Computed values

When MnTe2 in Fd-3m is calculated with SCAN+rVV10 (remark: doubtful: differences from other cells or methods may come from unequal k-meshes, smearings or other settings), the spin polarisation near the Fermi level is 66.49 %.
When Cr5Mn in Cmmm is calculated with PBEsol, the spin polarisation near the Fermi level is 11.18 %.
When CeFeSi in P4/nmm (+2.25% biaxial strain in the (001) plane) is calculated with PBEsol, the spin polarisation near the Fermi level is 35.02 %, the highest spin moment of any atom is 0.227 μB, the strain energy Es is 13.20 meV atom⁻¹ and the average of the two in-plane principal stresses (tension taken as positive) is 5.242 GPa.
We ran PBEsol on Cs2NaTiCl6 in Fm-3m and found that its spin polarisation near the Fermi level is 100 % and its highest spin moment of any atom is 0.836 μB.
We ran r2SCAN on Sr3MnFeO7 in Cmmm (remark: doubtful) and found that its spin polarisation near the Fermi level is 78.20 %.
We ran PBEsol on Eu2Zn7Al in P-4m2 (+2% uniaxial strain along [110], other dimensions held) and found that its spin polarisation near the Fermi level is 55.87 %, its highest spin moment of any atom is 6.739 μB, its strain energy Es is 2.278 meV atom⁻¹ and its stress along the uniaxial loading direction (positive for tension) is 1.891 GPa.
We ran PBEsol on Fe5ZrSc4 in P4/mmm (at 4 gigapascals) (remark: doubtful) and found that its spin polarisation near the Fermi level is -56.02 %.
When ReRbF6 in R-3 (at the lattice parameters of CsReF6) is calculated with r2SCAN, the spin polarisation near the Fermi level is 100 % and the highest spin moment of any atom is 1.687 μB.
We ran PBEsol on RbPrSe2 in R-3m and found that its spin polarisation near the Fermi level is 100 %.
When UFe4C4 in I4/m is calculated with PBEsol, the spin polarisation near the Fermi level is 28.53 % and the highest spin moment of any atom is 0.753 μB.
We ran r2SCAN on CrMo2Zr2C5 in R3m (-1% uniaxial strain parallel to [0001]) and found that its spin polarisation near the Fermi level is -1.91 %, its highest spin moment of any atom is 2.189 μB, its strain energy Es is 1.367 meV atom⁻¹ and its stress along the uniaxial loading direction (positive for tension) is -4.039 GPa.
When RhPbF6 in R-3m (at the lattice parameters of BaRhF6) is calculated with AM05 (remark: doubtful: the smearing may have much effect on the result), the spin polarisation near the Fermi level is -87.78 % and the highest spin moment of any atom is 0.573 μB.
When Cu3DyB2 in P6/mmm is calculated with HSE06, the spin polarisation near the Fermi level is -47.94 % and the highest spin moment of any atom is 4.842 μB.
We ran r2SCAN on Ir5CoSi3 in I-4m2 (remark: doubtful) and found that its spin polarisation near the Fermi level is -35.82 % and its highest spin moment of any atom is 1.143 μB.
When Bi2NiMn6 in P-62m (biaxial ε∥ = -3%, (10-10) plane) is calculated with r2SCAN (remark: doubtful), the spin polarisation near the Fermi level is 15.68 %.
When NiCo3 in P4/mmm is calculated with PBEsol, the spin polarisation near the Fermi level is -77.89 % and the highest spin moment of any atom is 1.787 μB.
When MnTiAs in P-62m (parallel magnetic moments) is calculated with AM05, the spin polarisation near the Fermi level is 6.29 % and the highest spin moment of any atom is 0.461 μB.
We ran optPBE-vdW on Y2V2O7 in Fd-3m (at 6 GPa) and found that its spin polarisation near the Fermi level is 98.01 % and its highest spin moment of any atom is 1.005 μB.
When CoRuMo in P6_3/mmc (at the lattice parameters of TaRuCo) is calculated with LAK, the spin polarisation near the Fermi level is -13.60 % and the highest spin moment of any atom is 1.576 μB.
We ran SCAN+rVV10 on Ni2Cu3 in Immm (-1% biaxial strain in the (100) plane) (remark: doubtful) and found that its spin polarisation near the Fermi level is -56.62 %.
When NiUSb in P6_3/mmc is calculated with LDA, the spin polarisation near the Fermi level is 9.58 % and the highest spin moment of any atom is 1.325 μB.
We ran r2SCAN on IrPd3Co4 in Immm and found that its spin polarisation near the Fermi level is -57.35 % and its highest spin moment of any atom is 2.122 μB.
When RhCo3Ru2 in Pmm2 is calculated with PBEsol (remark: doubtful: two programs disagree under PBEsol), the spin polarisation near the Fermi level is -9.29 %.
We ran r2SCAN on CaLa2RhO6 in R-3 (-0.75% biaxial strain in the (0001) plane) and found that its spin polarisation near the Fermi level is -99.55 %, its highest spin moment of any atom is 0.572 μB, its strain energy Es is 1.209 meV atom⁻¹ and its average of the two in-plane principal stresses (tension taken as positive) is -1.964 GPa.